potassium sodium protactinium chloride KNaPaCl6 (P-31c) by r2SCAN+rVV10 → average K Bader charge 0.88 e, average Na Bader charge 0.88 e, average Pa Bader charge 2.51 e, average Cl Bader charge -0.71 e